Calculated properties

According to LAK, L12 ZrPt3 (Pm-3m) (r2SCAN structure) has an average Fermi velocity of 7.14 ×10⁵ m/s.
At the LAK level, W₂CoB₂ (Immm) (r2SCAN-relaxed structure, a < b < c) shows an average Fermi velocity of 4.35 ×10⁵ m/s.
According to r2SCAN + spin-orbit coupling, LuPtSi (Pnma) (r²SCAN meta-GGA geometry, axes labelled c, a, b from longest to shortest) has an average Fermi velocity of 5.69 ×10⁵ m/s.
According to DFT-HSE06, Rb3Au7 (Cmmm) (r2SCAN structure, axes a < c < b) has an average Fermi velocity of 8.82 ×10⁵ m/s.